Calculated properties

RePCl9 (P-1) was studied in r²SCAN+rVV10, where its P–Cl nearest-neighbor distance equals 1.94 Å and its Re–Cl nearest-neighbor distance equals 2.30 Å.

NbMnCoGa (No. 119) was studied in r2SCAN meta-GGA, where its Mn–Ga nearest-neighbor distance equals 2.61 Å, its Nb–Co nearest-neighbor distance equals 2.61 Å and its Nb–Mn nearest-neighbor distance equals 2.61 Å.

Within r²SCAN+rVV10, Rb3Np2PuTe6 (No. 162) is found to have a Pu–Te nearest-neighbor distance of 3.17 Å, a Np–Te nearest-neighbor distance of 3.18 Å and a Rb–Te nearest-neighbor distance of 3.68 Å.

Within r²SCAN+rVV10, RbTl2TmCl6 (No. 148) is found to have a Tm–Cl nearest-neighbor distance of 2.59 Å, a Rb–Cl nearest-neighbor distance of 3.18 Å and a Tl–Cl nearest-neighbor distance of 3.21 Å.